[PET-MAD (a learned potential)] oxygen diffusion along O–Si⁴⁺–O around site 113 in a-SiO2 with an O vacancy (Si–O–Si bond angles of 148° and 147°): energy after the jump minus energy before = -0.342 eV, activation energy for migration = 1.45 eV
[PET-MAD (a learned potential)] C diffusion via the O–Si⁴⁺–O path around site 31 (∠Si–O–Si = 161° and 148°) in Si(001)/SiO2 interface model A at a strain of -2.5%: energy after the jump minus energy before = -0.298 eV, activation energy for migration = 1.69 eV
[r2SCAN (VASP, on a learned potential's structure)] B hopping along O-Si⁴⁺-O in amorphous SiO2 with an oxygen vacancy (around 14: Si-O-Si 120° and 162°): energy after the jump minus energy before = -1.78 eV, activation energy for migration = 0.81 eV